Q: What does PET-OMat-S (machine-learned potential) give for ZnVSc$_2$N (space group P4/mmm) (remark: without LO-TO splitting)?
A: The highest zone-center phonon is 628 cm⁻¹.

Task: estimate the PBEsol result for Hf2ZnIn (space group P4/mmm) (remark: without LO-TO splitting).
Answer: highest zone-center phonon 191 cm⁻¹

Q: What does LDA give for B19 PdTi (+2.4% biaxial (100) strain at constant perpendicular cell length) (remark: without LO-TO splitting)?
A: The highest zone-center phonon is 231 cm⁻¹.

Task: estimate the rev-vdW-DF2 result for VAg$_3$Te$_4$ (space group P$\bar{4}$3m) (remark: without LO-TO splitting).
Answer: highest zone-center phonon 240 cm⁻¹

Task: estimate the PBEsol result for InZnY$_2$ (space group Fm$\bar{3}$m) (+1% (110) biaxial strain) (remark: without LO-TO splitting).
Answer: highest zone-center phonon 156 cm⁻¹

Q: What does r2SCAN give for AgPt$_2$Pd$_2$Ba (space group Imm2) (remark: without LO-TO splitting)?
A: The highest zone-center phonon is 216 cm⁻¹.

Task: estimate the PBEsol result for Hf3Ru2Au (space group P4/mmm) (remark: without LO-TO splitting).
Answer: highest zone-center phonon 198 cm⁻¹

Task: estimate the SevenNet-l3i5+D3(BJ) (machine-learned potential) result for TlK$_2$PO$_4$ (space group I$\bar{4}$2m) (remark: without LO-TO splitting).
Answer: highest zone-center phonon 935 cm⁻¹